Calculated properties

According to r2SCAN, O-site F in amorphous In-Ga mixed oxide ([In]:[Ga] = 1:1) (threefold O site in the pristine host, with Ga at 1.83 Å and In at 2.09 and 2.10 Å) (remark: a learned potential made the glass; not checked against measurements; one site in one model; includes a lasting rearrangement of the glass) has a reaction energy of filling the O vacancy (negative if favourable) (from ½F2, charge +2 when empty and +1 when filled, Fermi level at the conduction band minimum) of -4.25 eV.
At the HSE06 level, O-site F in amorphous Ga-Zn mixed oxide ([Ga]:[Zn] = 1:2) (at an O site with original bond lengths of 1.86 and 1.88 Å (Ga–O) and 1.96 Å (Zn–O)) (remark: a learned potential made the glass; not checked against measurements; one site in one model) shows a reaction energy of filling the O vacancy (negative if favourable) (from ½F2, charge 0 when empty and +1 when filled, Fermi level at the conduction band minimum) of -4.24 eV and a reaction energy of filling the O vacancy (negative if favourable) (from ½F2, charge +2 when empty and +1 when filled, Fermi level at the conduction band minimum) of -5.30 eV.
According to HSE06, O-site Cl in amorphous In-Zn mixed oxide ([In]:[Zn] = 1:2) (averaged across sites) (remark: a learned potential made the glass; not checked against measurements; the sites that gave a value needn't be typical) has a reaction energy of filling the O vacancy (negative if favourable) (from ½Cl2, charge +2 when empty and +1 when filled, Fermi level at the conduction band minimum) of -1.99 eV.